Simulation summary

When ZrHf<sub>2</sub>TaNbN<sub>5</sub> (Imm2) is calculated with PET-MAD-S 1.6 (machine-learned potential), the ΔE<sub>f</sub> is -1.60 eV atom⁻¹.
We ran BLYP on a (100)-oriented surface of Li<sub>2</sub>Mg (Cmcm) (12.2 Å film) and found that its density of states within about 0.4 eV of the Fermi energy is 0.531 states/eV per atom.